Calculated properties

Compound & Symmetry & Case & Functional & Remark & Result \\
\hline
AgCuAl₂(110) surface & P4mm & t_film = 6.0 Å & PBEsol & - & mean distance to the nearest neighbour 2.630 Å; distance between the film's outermost nuclei 4.343 Å; shortest distance between two atoms 2.444 Å \\
Na2Be2O3 & P21/c & - & HSE06@PBE & - & theoretical band gap 6.23 eV \\
GaAl₂AsSb₂(112̄0) surface & P3m1 & t_film = 8.6 Å & PBE & - & surface energy 0.50 J/m2 \\
ZnAl₆SiN₈ & Pm & - & r2SCAN0 & - & theoretical widest gap near the Fermi level 5.844 eV; theoretical gap between filled and empty levels 5.844 eV \\
TaNb₂N₃ & P6̄m2 & - & PBEsol & - & density of states within about 0.4 eV of the Fermi level 0.110 states/eV per atom \\
In₂GaAlN₄(010) surface & Cm & t_film = 8.4 Å & PBE & - & mean distance to the nearest neighbour 1.955 Å; distance between the film's outermost nuclei 6.986 Å; shortest distance between two atoms 1.820 Å \\
CoAg & P6₃/mmc & - & PBEsol & - & longitudinal speed of sound in a polycrystal 4.796 km/s; transverse speed of sound in a polycrystal 2.366 km/s; elastic Debye temperature 330.3 K \\
NaGaSe2 & I4/mcm & neutral Na-on-Ga antisite, 32-atom cell & PBEsol & doubtful & net spin moment of the cell 0.354 μB; largest spin moment on one atom 0.025 μB \\
Ge2NBr & Pmn21 & sheet, 2 layers & optB88-vdW & - & electron affinity 4.61 eV \\
Sc₂Ge₂S₅ & - & point defect Cl_S (next to 3 Sc) in a sheet, 1 in every 20 substituted & PET-OMat-S (machine-learned potential) & - & substitution energy -0.74 eV \\
Al₆TeSe₃S₂ & - & two-dimensional crystal & LDA & doubtful & electron affinity 4.17 eV \\
WZ aluminum arsenide(101̄0) surface & - & t_film = 7.0 Å & PBE+D3(BJ) & doubtful: it includes the strain energy of another functional's geometry & surface energy 0.85 J/m2 \\
germanium monosulfide & - & two-dimensional crystal & r2SCAN & - & ionization potential 5.36 eV \\
Nb₂CN & P3m1 & neutral point defect V_C, 36-atom supercell, referenced to the pure elements & PBE & - & formation energy 0.58 eV \\
D019 Ti3Ga & P63/mmc & (0001) surface, 11.5 Å film & r2SCAN+SOC & doubtful: it includes the strain energy of another functional's geometry & surface energy 2.11 J/m2 \\
HfTi₂N₃ & I4/mmm & - & PBEsol & - & lattice constant a 3.058 Å; lattice constant c 12.99 Å; density 8.649 g/cm³; mean distance to the nearest neighbour 2.089 Å; shortest distance between two atoms 2.052 Å \\